formula, space group, method, remark, E_f [eV atom⁻¹]
S1 Se1 Sn1, Pc, DFT (r2SCAN), -, -0.4
Si4 Ta1 Zr1, F222, PET-OMAD-S (machine-learned potential), -, -0.6
Al1 In1 O6 Sc2, P-6m2, DFT (PBEsol), -, -2.9
Gd2 P1 Se1, R-3m, SevenNet-l3i5 (machine-learned potential), -, -1.8
Al1 Cu2 In1 O4, P-3m1, DFT (PBE), doubtful: it includes the strain energy of another functional's geometry, -1.5
Al1 Ga1 O6 Sc2, Cm, WC, doubtful: it includes the strain energy of another functional's geometry, -2.9
B6 In1 Ni22, F-43m, DFT (PBE), -, -0.2
S9 Se1 Sn4 V1, P3m1, DFT (LDA), doubtful: it includes the strain energy of another functional's geometry, -0.5